Calculated properties

methylated a-SiO2 representing SiOCH, with surface densities of 2.8 nm⁻² for Si-CH3 and 1.4 nm⁻² for OH, inhibitor layer of phenylphosphonic acid (bound by PhPO3H2 + OH* → PC6H6O3* + H2O), 1.45 nm² cell; HSE06-D3(BJ)//r2SCAN+rVV10 (remark: r2SCAN+rVV10 missed its lab check on layers' densities and losses; another form might fill its gaps; one patch of a glass that a learned potential made; the slab may have a lower form); reaction energy per added molecule (from 0 to 0.7 per nm²) -0.62 eV
1 ML H(fcc)/Ru(0001), inhibitor layer of butanethiol (bound by BuSH → C4H9S* + ½ H2), 1.57 nm² cell; rev-vdW-DF2//r2SCAN+rVV10 (remark: r2SCAN+rVV10 missed its lab check on layers' densities and losses; this layer may not form); reaction energy per added molecule (from 0 to 0.6 per nm²) -0.47 eV